Simulation summary

crystal & space group & case & functional & remark & ΔH$_f$ [eV atom⁻¹] & experiment \\
\hline
InB2P2Sb & P3m1 & - & vdW-DF3-opt1 & - & 0.23 & - \\
trigonal Al$_2$Ga$_4$PSb$_5$ & P3m1, trigonal & - & r2SCAN & - & -0.25 & - \\
rhombohedral Al$_2$CaP$_2$ & R$\bar{3}$m, rhombohedral & - & r2SCAN & - & -0.88 & - \\
tetragonal CoGeOS & P4/nmm, tetragonal & - & r2SCAN+rVV10 & - & -0.56 & - \\
RuNi2Ge4 & R-3m & - & GAM & - & -0.03 & - \\
cubic PtRhScCd & F$\bar{4}$3m, cubic & - & WC & - & -0.74 & - \\
Mn4NiAl5 & P4/mmm & - & PBEsol & - & -0.33 & - \\
trigonal ordered Hf$_{0.75}$Ti$_{0.25}$Se$_{1.25}$Te$_{0.75}$ & P3m1, trigonal & - & HSE06+D3(BJ) & doubtful: it includes the strain energy of another functional's geometry & -1.25 & - \\
hexagonal Ga$_6$Al$_2$Y & P6/mmm, hexagonal & - & optB88-vdW & doubtful: it includes the strain energy of another functional's geometry & -0.09 & - \\
orthorhombic IrGd$_5$LaSe$_2$ & Amm2, orthorhombic & - & MACE-MPA-0 (machine-learned potential) & - & -0.90 & - \\
cubic Laves phase uranium dialuminide & - & - & PET-OMat-S (machine-learned potential) & - & -0.19 & formation enthalpy = -0.341 eV/atom (298 K) \\
orthorhombic C$_3$H$_5$I$_5$NNb & Pna2$_1$, orthorhombic & - & PET-MAD-S 1.6+D3(BJ) (machine-learned potential) & - & -0.38 & - \\
tetragonal Fe$_2$YC$_2$ & I4/mmm, tetragonal & - & r2SCAN & - & -0.12 & - \\
monoclinic Ti$_3$CaSr$_2$O$_9$ & Pm, monoclinic & - & LDA & doubtful: it includes the strain energy of another functional's geometry & -3.78 & - \\
rhombohedral Pt$_2$Ge$_3$Se$_5$ & R$\bar{3}$m, rhombohedral & - & r2SCAN & - & -0.07 & - \\
tetragonal ZnRu$_5$Hf$_4$ & P4/mmm, tetragonal & - & HSE06 & - & -0.83 & - \\
monoclinic Sr$_2$BaS$_3$ & C2/m, monoclinic & - & PBEsol+SOC & - & -2.18 & - \\
orthorhombic Zn$_2$SbPO$_6$ & Cmcm, orthorhombic & - & PBEsol & - & -1.80 & - \\
triclinic C$_{12}$H$_4$At$_4$Se$_2$S$_4$ & P$\bar{1}$, triclinic & - & r2SCAN+SOC & doubtful: it includes the strain energy of another functional's geometry & 0.32 & - \\
tetragonal In$_2$Cr$_5$Ti & P$\bar{4}$m2, tetragonal & - & HSE06 & doubtful: it includes the strain energy of another functional's geometry & 1.05 & - \\
orthorhombic HfSrBaS$_4$ & Cmmm, orthorhombic & - & rVV10 & doubtful: it includes the strain energy of another functional's geometry & -2.05 & - \\
orthorhombic AlGa$_3$N$_3$P & Imm2, orthorhombic & ordered, space group Cm, 42% unlike pairs & PBEsol & - & -0.50 & - \\
SrMg5Sn2O & Cm & - & PBEsol & - & -0.68 & - \\
orthorhombic CdZn$_3$Ca$_3$ & Imm2, orthorhombic & - & PBEsol & - & -0.23 & - \\
hexagonal InB$_2$As$_3$ & P6$_3$/m, hexagonal & - & r2SCAN+rVV10 & - & 0.35 & - \\
orthorhombic Ni$_3$Co$_3$V$_2$ & Pmmm, orthorhombic & - & GAM & doubtful: it includes the strain energy of another functional's geometry & -0.04 & - \\
orthorhombic SnMg$_2$Se$_4$ & Cmc2$_1$, orthorhombic & - & PBEsol & - & -0.79 & - \\
rhombohedral AlGa$_2$B$_2$As$_5$ & R3m, rhombohedral & ordered, space group R3m, 10% unlike pairs & r2SCAN & - & -0.15 & - \\
monoclinic MnFeS$_3$ & P2$_1$/m, monoclinic & - & PBEsol & - & -0.58 & - \\
rhombohedral Sn$_3$Pd$_4$Hf & R$\bar{3}$m, rhombohedral & - & PET-OMAD-S (machine-learned potential) & - & -0.56 & - \\
scheelite-type bismuth(III) arsenate & - & - & r2SCAN & - & -1.47 & BiAsO4 (phase not stated): formation enthalpy = -795.21 kJ/mol (298.15 K) \\
monoclinic ordered Hf$_{2.5}$Zr$_{0.5}$C$_2$N & C2/m, monoclinic & - & PBEsol & - & -1.38 & - \\